DFT results

Crystal & Symmetry & Functional & Elastic shear modulus [GPa] & Elastic modulus [GPa] & Negative ratio of transverse to axial strain & Calculated density [g/cm3] & Bulk modulus [GPa] & Universal anisotropy index A^U \\
\hline
BaSr3 & Pmmm & r²SCAN & 5.2 & 13.4 & 0.29 & 2.81 & 10.9 & 6.5 \\